solid Ga(dmap)2(Me), molecular solid, space group: P-1, formula units per primitive cell: 2 by rev-vdW-DF2 (remark: this method missed its lab check on differences between like compounds) → Δ_subE_ZPE -3.5 kJ/mol
sublimation of 1/2 W2Cl10(s) to WCl5(g), molecular solid of P-1 symmetry, primitive cell containing 1 formula unit, packing assumed from the corresponding molybdenum compound by rev-vdW-DF2 (remark: this method missed its lab check on differences between like compounds; the crystal's electronic state is unsure) → Δ_subE_ZPE -3.0 kJ/mol
crystalline Rh(acac)3, molecular solid, P21/c, 4 f.u. per primitive cell, assumed isostructural with the chromium analogue by rev-vdW-DF2 (remark: this method missed its lab check on differences between like compounds) → Δ_subE_ZPE -6.8 kJ/mol
crystalline SiH3I, molecular solid, space group: P21/c, formula units per primitive cell: 4 by rev-vdW-DF2 (remark: this method missed its lab check on differences between like compounds) → Δ_subE_ZPE -2.1 kJ/mol
sublimation of 1/2 Mo2Cl10(s) to MoCl5(g), molecular solid, space group: C2/m, formula units per primitive cell: 3 by rev-vdW-DF2 (remark: this method missed its lab check on differences between like compounds; the crystal's electronic state is unsure) → Δ_subE_ZPE -2.7 kJ/mol
crystalline Sc(C5H5)3, molecular crystal, space group P212121, 4 formula units per primitive cell, hypothetical packing copied from the Yb analogue by rev-vdW-DF2 (remark: this method missed its lab check on differences between like compounds) → Δ_subE_ZPE -3.7 kJ/mol
sublimation 1/2 Zr2(acac)2(OiPr)6(s) → ZrC14H28O5(g), P-1 phase, molecular solid, 1 formula unit in each primitive cell by rev-vdW-DF2 (remark: this method missed its lab check on differences between like compounds; the volume may be wrong, to judge by measurements) → Δ_subE_ZPE -4.9 kJ/mol
solid Cu(C14H28N3OS)2 (C14H28N3OS has SMILES CC(C)N(C(=O)N=C([S-])N(C(C)C)C(C)C)C(C)C), molecular crystal, space group P-1, 1 formula unit per primitive cell by rev-vdW-DF2 (remark: this method missed its lab check on differences between like compounds) → Δ_subE_ZPE -4.1 kJ/mol
the sublimation Cu2(C14H25N2O)2(s) → Cu2(C14H25N2O)2(g) (C14H25N2O has SMILES COC(=NC1CCCCC1)[N-]C1CCCCC1), molecular crystal, space group P21/c, 2 formula units per primitive cell by rev-vdW-DF2 (remark: this method missed its lab check on differences between like compounds) → Δ_subE_ZPE -4.3 kJ/mol
crystalline Ga(NH3)Cl3, molecular crystal, space group Pbca, 8 formula units per primitive cell, hypothetical packing copied from the Al analogue by rev-vdW-DF2 (remark: this method missed its lab check on differences between like compounds; a free molecule has an imaginary mode) → Δ_subE_ZPE -3.2 kJ/mol
sublimation Cu3(C5HF6N2)3(s) → Cu3(C5HF6N2)3(g) (C5HF6N2 has SMILES FC(F)(F)c1cc(C(F)(F)F)[n-]n1), molecular solid, space group: P-1, formula units per primitive cell: 2 by rev-vdW-DF2 (remark: this method missed its lab check on differences between like compounds) → Δ_subE_ZPE -2.9 kJ/mol
solid Dy(iPr-guan)3, molecular solid, space group: P-1, formula units per primitive cell: 2 by rev-vdW-DF2 (remark: this method missed its lab check on differences between like compounds) → Δ_subE_ZPE -4.1 kJ/mol
solid Fe(C7H7O)2 (C7H7O has SMILES CC([O-])=C1C=CC=C1), molecular solid, space group: P21/c, formula units per primitive cell: 4 by rev-vdW-DF2 (remark: this method missed its lab check on differences between like compounds) → Δ_subE_ZPE -5.5 kJ/mol
the sublimation ZnCl2(s) → ZnCl2(g), framework structure, space group Pna21, 4 formula units per primitive cell by rev-vdW-DF2 (remark: this method missed its lab check on differences between like compounds) → Δ_subE_ZPE -2.4 kJ/mol
crystalline AsCl3, molecular crystal structure, sp. gr. P212121, primitive cell containing 4 f.u. by rev-vdW-DF2 (remark: this method missed its lab check on differences between like compounds) → Δ_subE_ZPE -1.8 kJ/mol
solid Al(C3H9As)Cl3 (C3H9As has SMILES C[As](C)C), molecular solid, P21/m, 2 f.u. per primitive cell, assumed isostructural with the gallium analogue by rev-vdW-DF2 (remark: this method missed its lab check on differences between like compounds) → Δ_subE_ZPE -3.5 kJ/mol
sublimation 1/2 Al2(NEt2)2(tBu)2Cl2(s) → AlC8ClH19N(g), molecular solid of P-1 symmetry, primitive cell containing 1 formula unit, packing assumed from the corresponding gallium compound by rev-vdW-DF2 (remark: this method missed its lab check on differences between like compounds) → Δ_subE_ZPE -7.2 kJ/mol